DFT results

formula & system & theory & remark & E$_{vac}$ − E$_F$ [eV] \\
\hline
Fe$_2$PCl & 2D form, uniaxial Δa/a$_0$ = +0.5%, with a the shortest lattice vector & PBE & doubtful: the cells may differ in a second way, such as a distortion that only some of them made, so their differences needn't come from the stated change & 5.49 \\